formula & space group & functional & remark & net magnetic moment μ [μB/atom] \\
\hline
Ca$_9$Re$_{10}$O$_{40}$ & I$\bar{4}$, no. 82 & r2SCAN & the magnetic order is undecided & 0.10 \\
RhCu9Al8 & P2/c & r2SCAN & - & 0.00 \\
ordered Cd$_{0.75}$Zn$_{0.25}$O & R32, no. 155 & r2SCAN+rVV10 & - & 0.00 \\
AlTaO$_4$ & Pbcn, no. 60 & HSE06 & - & 0.00 \\
Ti2CuGa5 & P4/mmm & r2SCAN & - & 0.00 \\
Cd2Sb2O7 & Imma & r2SCAN+rVV10 & - & 0.00 \\
Ga6Te5Se & P-62m & r2SCAN+rVV10 & - & 0.00 \\
VO(AsO$_4$) & Cc, no. 9 & r2SCAN+rVV10 & - & 0.00 \\